First-principles data

NbP (space group P-6m2), (10-10) face
functional: r2SCAN
γ_surf: 2.44 J/m²

LiRhAl2 (space group Cmcm), (001) face
functional: r2SCAN
γ_surf: 1.34 J/m²

Sc2ON (space group I41/amd), (101) surface
functional: PBEsol
γ_surf: 1.79 J/m²

Ta2Fe3GaAs (space group R3m), (01-12) face, no spin
functional: r2SCAN
remark: may be polar
γ_surf: 2.65 J/m²

Li4SrO (space group Pmmm), (001) face
functional: r2SCAN
γ_surf: 0.47 J/m²

Ni7PdSi8 (space group P-1), (1-10) face, no spin
functional: r2SCAN
γ_surf: 1.76 J/m²

Y2Ir2O7 (space group Fd-3m), (331) surface
functional: r2SCAN
γ_surf: 1.72 J/m²

Mg11V10O21 (space group P-3m1), (0001) face
functional: r2SCAN
remark: may be polar
γ_surf: 2.11 J/m²

KMg3Pd(AsO4)3 (space group C2/c), (110) face
functional: r2SCAN
γ_surf: 0.63 J/m²

Pd2Pt3Al2 (space group Ibam), (141) face
functional: r2SCAN
γ_surf: 1.76 J/m²

Ni4Al3Si5 (space group R3m), (11-20) surface, no spin
functional: r2SCAN
γ_surf: 1.73 J/m²

La4Mg7Ge6 (space group C2/m), (100) surface, another cut
functional: r2SCAN
γ_surf: 0.90 J/m²